Simulation summary

r2SCAN shifted to the HSE06 gap gives CsC10 (space group Im-3) a coefficient of direct absorption for 589 nm light of 16 per μm and an ideal solar cell efficiency for a 0.5 μm thick absorber with direct absorption only of 22.6 %.

r2SCAN shifted to the HSE06 gap predicts that CaPd3Ti4O12 (space group Im-3) has a coefficient of direct absorption for 589 nm light of 0.00 per μm and an ideal solar cell efficiency for a 0.5 μm thick absorber with direct absorption only of 17.7 %.

r2SCAN shifted to the HSE06 gap gives SrCaHgPb (space group F-43m, No. 216) a coefficient of direct absorption for 589 nm light of 72 per μm and an ideal solar cell efficiency for a 0.5 μm thick absorber with direct absorption only of 6.2 %.

r2SCAN+U shifted to the HSE06 gap gives quadruple perovskite YCu$_3$Fe$_4$O$_{12}$ (space group Im-3, No. 204) a coefficient of direct absorption for 589 nm light of 3.0 per μm and an ideal solar cell efficiency for a 0.5 μm thick absorber with direct absorption only of 21.1 %.

r2SCAN shifted to the HSE06 gap gives Ba$_2$InOsO$_6$ (space group Fm-3m, No. 225) a coefficient of direct absorption for 589 nm light of 0.00 per μm and an ideal solar cell efficiency for a 0.5 μm thick absorber with direct absorption only of 5.2 %.

r2SCAN shifted to the HSE06 gap gives K$_7$LiSi$_8$ (space group Pa-3, No. 205) a coefficient of direct absorption for 589 nm light of 0.00 per μm and an ideal solar cell efficiency for a 0.5 μm thick absorber with direct absorption only of 14.9 %.

r2SCAN+rVV10 shifted to the HSE06 gap gives Cd$_3$BeTe$_4$ (space group P-43m, No. 215) a coefficient of direct absorption for 589 nm light of 0.54 per μm and an ideal solar cell efficiency for a 0.5 μm thick absorber with direct absorption only of 19.4 %.

r2SCAN+rVV10 shifted to the HSE06 gap gives Fr2NaAmBr6 (space group Fm-3m) a coefficient of direct absorption for 589 nm light of 0.00 per μm and an ideal solar cell efficiency for a 0.5 μm thick absorber with direct absorption only of 5.4 %.